Calculated properties

Ga$_3$Al$_5$O$_{12}$ [Imma] / HSE06 / density ρ 4.61 g/cc / energy above the convex hull of competing phases 3 meV per atom
Lu2BiInS6 [C2/m] / r2SCAN+rVV10 / density ρ 5.70 g/cc / energy above the convex hull of competing phases 82 meV per atom / crystal binding energy relative to isolated atoms 4.68 eV atom⁻¹
RbSc$_2$Zr$_6$Ta$_2$O$_2$N$_9$ [P-3m1] / r2SCAN / density ρ 7.77 g/cc / energy above the convex hull of competing phases 70 meV per atom / crystal binding energy relative to isolated atoms 6.89 eV atom⁻¹ / electronic DOS g(E$_F$) 0.16 per eV per atom
Ti3Au4N2 [P-3m1] / r2SCAN / density ρ 12.62 g/cc / energy above the convex hull of competing phases 42 meV per atom / crystal binding energy relative to isolated atoms 5.14 eV atom⁻¹ / electronic DOS g(E$_F$) 0.50 per eV per atom
LiTi$_3$Cu$_2$ [P4/nmm] / r2SCAN+rVV10 / density ρ 5.07 g/cc / energy above the convex hull of competing phases 42 meV per atom / crystal binding energy relative to isolated atoms 4.17 eV atom⁻¹ / electronic DOS g(E$_F$) 0.44 per eV per atom
beta-silver molybdate / r2SCAN / density ρ 6.20 g/cc / energy above the convex hull of competing phases -24 meV per atom / crystal binding energy relative to isolated atoms 4.54 eV atom⁻¹; vs experimental value: density = 6.18 g/cm³
RbPtGa$_6$ [P4/mmm] / r2SCAN / density ρ 7.12 g/cc / energy above the convex hull of competing phases 32 meV per atom / crystal binding energy relative to isolated atoms 3.26 eV atom⁻¹ / electronic DOS g(E$_F$) 0.30 per eV per atom
Co$_{11}$Ga [P-3m1] / r2SCAN / density ρ 9.10 g/cc / energy above the convex hull of competing phases 43 meV per atom / crystal binding energy relative to isolated atoms 4.56 eV atom⁻¹ / electronic DOS g(E$_F$) 0.78 per eV per atom
Ti2ON2 [P1] / r2SCAN+rVV10 / density ρ 4.46 g/cc / energy above the convex hull of competing phases 62 meV per atom / crystal binding energy relative to isolated atoms 6.65 eV atom⁻¹
IrSbPS$_4$Br$_3$ [P-1] / r2SCAN+rVV10 / density ρ 4.30 g/cc / energy above the convex hull of competing phases 63 meV per atom / crystal binding energy relative to isolated atoms 3.52 eV atom⁻¹
NiInO$_3$ [Pnma] / r2SCAN / density ρ 7.32 g/cc / energy above the convex hull of competing phases 48 meV per atom / crystal binding energy relative to isolated atoms 4.53 eV atom⁻¹ / electronic DOS g(E$_F$) 0.13 per eV per atom
Ra3Pd2 [P63/mmc] / r2SCAN / density ρ 6.74 g/cc / energy above the convex hull of competing phases 32 meV per atom / crystal binding energy relative to isolated atoms 2.92 eV atom⁻¹ / electronic DOS g(E$_F$) 0.32 per eV per atom
LaBiO$_2$Se [P4/mmm] / r2SCAN / density ρ 7.74 g/cc / energy above the convex hull of competing phases 51 meV per atom / crystal binding energy relative to isolated atoms 5.08 eV atom⁻¹
Ta$_2$Si$_3$As [Cmcm] / r2SCAN / density ρ 9.30 g/cc / energy above the convex hull of competing phases 103 meV per atom / crystal binding energy relative to isolated atoms 5.86 eV atom⁻¹ / electronic DOS g(E$_F$) 0.24 per eV per atom
CsAgHg2Si2Te6 [P-1] / r2SCAN+rVV10 / density ρ 5.92 g/cc / energy above the convex hull of competing phases 27 meV per atom / crystal binding energy relative to isolated atoms 2.81 eV atom⁻¹
Ni$_{16}$Pt$_{16}$Ge$_6$Si$_{24}$BAs [P1] / r2SCAN / density ρ 9.90 g/cc / energy above the convex hull of competing phases 42 meV per atom / electronic DOS g(E$_F$) 0.29 per eV per atom